Calculated properties

crystal & system & functional & remark & transition-state energy referenced to the reactants at infinite separation [eV] & E$_{a}$ from the adsorbed state [eV] \\
\hline
amorphous HfO$_{2}$ with 6.7 OH per 100 Å² of surface & reaction O-[C2H6ClSi]* + Hf(NMe2)4 → O-Hf(NMe2)3* + [C2H6ClSi]NMe2 (Hf(NMe2)4 = tetrakis(dimethylamido)hafnium) at a full inhibitor layer of dichlorodimethylsilane (bound by SiMe2Cl2 + H* → SiC2H6Cl* + HCl; 3.3 per nm²), A = 1.19 nm² per cell & optB88-vdW//r²SCAN+rVV10 & not checked against measurements; a higher saddle may lie on the way; an unconfirmed saddle; one patch of a glass that a learned potential made & 0.70 & 1.69 \\